## P2O3 (space group Fd-3m)
r²SCAN+D4 results
remark: doubtful
harmonic mean of the directional hole effective masses: 4.438 mₑ

## Cs2NaBiBr6 (space group Fm-3m)
DFT-PBE results
harmonic mean of the directional hole effective masses: 2.121 mₑ

## GeS, 2D sheet, -1.2% in-plane biaxial strain
DFT-PBE results
remark: doubtful: it relaxed to a cell whose proportions differ from the given one's by over 8%
harmonic mean of the directional hole effective masses: 0.318 mₑ
strain energy Es: 2.399 meV/atom
avg. in-plane σ2D (tension > 0): -0.634 N/m

## WMo3S2Se6 (space group Cm)
r²SCAN+D3(BJ) results
harmonic mean of the directional hole effective masses: 0.911 mₑ

## MgGeN2 (space group P3m1)
DFT-PBEsol results
remark: doubtful: the gap is so narrow that the bands may be inverted
harmonic mean of the directional hole effective masses: 0.330 mₑ

## HfTiI8 (space group P2)
PBE+D3(BJ) results
harmonic mean of the directional hole effective masses: 0.568 mₑ

## wurtzite MgO (space group P6_3mc), ε_biax = +3% in the (11-20) plane, all other strains zero
DFT-r2SCAN results
harmonic mean of the directional hole effective masses: 1.087 mₑ

## B3 AgBr
GFN1-xTB (tight binding) results
harmonic mean of the directional hole effective masses: 1.138 mₑ
measured: AgBr (Fm-3m): hole mass 0.79 m_e (single crystal, polaron mass; one of two values from band anisotropy, cyclotron resonance)